Simulation summary

[r²SCAN+U] MgNiMn₂O₆ (R3̄, No. 148): maximum magnetic moment on an individual atom = 2.62 Bohr magnetons, saturation magnetization = 0.49 T, E(lowest non-FM order) − E(FM) = -40 meV per magnetic atom
[r2SCAN meta-GGA] VMn (Pm-3m): maximum magnetic moment on an individual atom = 2.62 Bohr magnetons, saturation magnetization = 0.09 T, modulus of the electron spin polarization P(E_F) = 6 %
[r2SCAN meta-GGA] Ti₁₀NbV₁₇S₄₈ (C2/m, No. 12) (remark: the magnetic order is undecided): maximum magnetic moment on an individual atom = 1.83 Bohr magnetons, saturation magnetization = 0.28 T, modulus of the electron spin polarization P(E_F) = 100 %, E(lowest non-FM order) − E(FM) = 1.7 meV per magnetic atom
[r2SCAN meta-GGA] ScHfC (Pnma, No. 62): maximum magnetic moment on an individual atom = 0.16 Bohr magnetons, saturation magnetization = 0.16 T, modulus of the electron spin polarization P(E_F) = 11 %
[r2SCAN meta-GGA] Zr₂NbVSi₂ (P4̄m2, No. 115) (remark: the magnetic order is undecided): maximum magnetic moment on an individual atom = 0.31 Bohr magnetons, saturation magnetization = 0.00 T, modulus of the electron spin polarization P(E_F) = 0.00 %, E(lowest non-FM order) − E(FM) = -1 meV per magnetic atom
[r2SCAN meta-GGA] YNb₄S₈ (P6₃/mmc, No. 194) (remark: the magnetic order is undecided): maximum magnetic moment on an individual atom = 0.08 Bohr magnetons, saturation magnetization = 0.02 T, modulus of the electron spin polarization P(E_F) = 22 %, E(lowest non-FM order) − E(FM) = 1 meV per magnetic atom
[r2SCAN meta-GGA] Ni₇Pd₂ (Immm, No. 71): maximum magnetic moment on an individual atom = 0.97 Bohr magnetons, saturation magnetization = 0.68 T, modulus of the electron spin polarization P(E_F) = 70 %, E(lowest non-FM order) − E(FM) = 43 meV per magnetic atom
[r2SCAN meta-GGA] LiSc3Al2 (Fd-3m) (remark: the magnetic order is undecided): maximum magnetic moment on an individual atom = 0.14 Bohr magnetons, saturation magnetization = 0.07 T, modulus of the electron spin polarization P(E_F) = 28 %, E(lowest non-FM order) − E(FM) = 2 meV per magnetic atom